Computed values

Cs3Ta(O2)4 (I-42m) by r2SCAN (remark: signs depend on the cell's orientation) => r63 (electronic contribution) 0.57 pm/V, r41 (electronic contribution) 0.56 pm/V